First-principles data

According to SevenNet-0 (machine-learned potential), Al2GeSe [I-42d] has a polycrystalline shear modulus in the Voigt-Reuss-Hill approximation of 17.24 GPa, a polycrystalline Young's modulus (Hill) of 46.20 GPa, a single-crystal elastic constant C11 of 66.59 GPa, a single-crystal elastic constant C12 of 45.97 GPa, a single-crystal elastic constant C13 of 38.57 GPa and a single-crystal elastic constant C33 of 57.88 GPa.